DFT results

Within DFT (PBEsol), Te(i)^× in Cd2Zn4SeTe5 (P3m1) (supercell of 36 atoms) is found to have a maximum change in position of a host atom of 1.295 Å.
V(O)^× (site 3 of 4) in Hf2TiSiO8 (Cmm2) (supercell of 24 atoms) was studied in r2SCAN meta-GGA, where its maximum change in position of a host atom equals 0.626 Å.
O(i)^× in TeP2O6F2 (P-3) (supercell of 33 atoms) was studied in r2SCAN+D3(BJ), where its maximum change in position of a host atom equals 1.081 Å.
Within r2SCAN meta-GGA, Al(i)^× in In2AlP3 (C222) (supercell of 24 atoms) is found to have a maximum change in position of a host atom of 0.111 Å.
V(Sn)^× (site 1 of 6) in Sn6GeSi3 (R3m) (supercell of 30 atoms) was studied in r2SCAN meta-GGA, where its maximum change in position of a host atom equals 2.495 Å.
Within r2SCAN meta-GGA, Zn(i)^× in La2PtZn3Ga4 (P-4m2) (supercell of 30 atoms) is found to have a maximum change in position of a host atom of 1.131 Å.
A neutral Bi-on-Ag antisite in Cs4Ag2PBi (Amm2) (32-atom cell) was studied in r2SCAN meta-GGA, where its maximum change in position of a host atom equals 0.635 Å.
Within r2SCAN meta-GGA, O(i)^× in Mg6RhAg2 (P-3m1) (supercell of 36 atoms) is found to have a maximum change in position of a host atom of 0.317 Å.
O(i)^× in Ag5InF8 (I-4) (supercell of 28 atoms) was studied in r2SCAN meta-GGA, where its maximum change in position of a host atom equals 0.747 Å.
Sb(i)^× in Pd7InSb2As2 (C2/m) (supercell of 48 atoms) was studied in r2SCAN meta-GGA, where its maximum change in position of a host atom equals 2.695 Å.
O(i)^× in Na2B2Se7 (P-1) (supercell of 44 atoms) was studied in HSE06 hybrid DFT, where its maximum change in position of a host atom equals 0.828 Å.
H(i)^× in CdZn6S7 (R3m) (supercell of 42 atoms) was studied in r2SCAN meta-GGA, where its maximum change in position of a host atom equals 0.509 Å.
Within r2SCAN meta-GGA, C(i)^× in LaPdIn4Ga2 (P4/mmm) (supercell of 32 atoms) is found to have a maximum change in position of a host atom of 0.284 Å.
O(i)^× in Cu4BiP10 (R3m) (supercell of 30 atoms) was studied in r2SCAN meta-GGA, where its maximum change in position of a host atom equals 0.855 Å.
H(i)^× in Pb7Se3Te4 (Cm) (supercell of 42 atoms) was studied in r2SCAN meta-GGA, where its maximum change in position of a host atom equals 0.297 Å.
Within r2SCAN meta-GGA, K(i)^× in anti-K2NiF4-type K4OBr2 (supercell of 35 atoms) is found to have a maximum change in position of a host atom of 0.658 Å.